Q: What does DD-PBE0 on HSE06 geometries give for the Ga-Mg pair (Ga_Si–Mg_Si) in 4H-SiC (4H polytype, charge 0, spin 3/2, on the hexagonal site of Si and the quasi-cubic site of Si, about Cs symmetry, nucleus: C with 3 Si at 1.85 to 1.87 Å and 1 Mg at 2.12 Å, 3.52 Å from the atom with the most spin, mean of 2 alike)?
A: The isotropic ¹³C hyperfine coupling constant is 10.1 MHz, the b(¹³C) (where A∥ = a + 2b) is 13.4 MHz and the Voronoi atomic spin population ρ is 0.428 electrons.

Q: What does DD-PBE0 on HSE06 geometries give for the Sn-vacancy pair (Sn_C–V_C) in C (Fd-3m) (charge 0, spin 1, about D3d symmetry, nucleus: C with 3 C at 1.51 Å and 1 Sn at 2.09 Å, with the most spin, mean of 6 alike)?
A: The isotropic ¹³C hyperfine coupling constant is 37.2 MHz, the b(¹³C) (where A∥ = a + 2b) is 14.3 MHz and the Voronoi atomic spin population ρ is 0.240 electrons.